Calculated properties

[rev-vdW-DF2] Ga6TeSe2S3 [P3m1], Cd substituting for Ga (site 3 of 6), 1 in 18: substitution energy E_sub = 0.74 eV
[DFT (PBEsol)] wurtzite InSb [P63mc], Te substituting for In, 5.56% Te (remark: doubtful): total spin moment m_s of the cell = 0.250 μ_B, maximum atom-resolved spin moment = 0.053 μ_B
[MACE-MPA-0 (machine-learned potential)] rhombohedral Ba3Ti4O9 [#166], neutral missing Ti atom (site 2 of 2), 32-atom cell, from the pure elements: formation energy = 1.60 eV
[DFT (r2SCAN)] orthorhombic Fe3CoNi8 [#65], neutral antisite Co on the Fe sublattice (next to 1 Co and 11 Ni), 24-atom cell: average DOS within approximately ±0.4 eV of the Fermi level = 0.632 states/eV per atom, spin polarization near the Fermi level = -56.95 %, total spin moment m_s of the cell = 32.46 μ_B, maximum atom-resolved spin moment = 3.153 μ_B
[r2SCAN+D3(BJ)-ATM] monoclinic ordered Sn0.25Ge0.1875Si0.5625 [#6], In substituting for Sn (next to 2 Si and 2 Sn), 1 in 8: substitution energy E_sub = 0.37 eV
[DFT (LDA)] MgY2Sc, (110) surface slab, about 7 Å thick: average DOS within approximately ±0.2 eV of the Fermi level = 1.927 states/eV per atom
[MS-PBEl] orthorhombic Sr2Au [#58], (001) slab, 6.7 Å film: average DOS within approximately ±0.2 eV of the Fermi level = 0.782 states/eV per atom
[HSEsol] tetragonal AgCu9 [#123], (101) slab, 7.7 Å film: work function = 4.37 eV
[DFT (PBEsol)] monoclinic Gd2Si2O7 (gadolinium pyrosilicate) [#14], neutral missing O atom (site 3 of 4), 44-atom cell, from the pure elements: formation energy = 5.96 eV
[hybrid DFT (HSE06)] ZrNb3CN3 [P3m1]: average DOS within approximately ±0.2 eV of the Fermi level = 0.357 states/eV per atom
[hybrid DFT (HSE06)] tetragonal LiTlSe2 [#122], Ga substituting for Tl, 1 in 8: calculated largest energy gap near the Fermi level = 1.749 eV, calculated E_gap (HOMO-LUMO) = 1.749 eV
[DFT (r2SCAN)] tetragonal BeCdGeO4 [#82], In substituting for Ge, 1 in 5: total spin moment m_s of the cell = 1 μ_B, maximum atom-resolved spin moment = 0.159 μ_B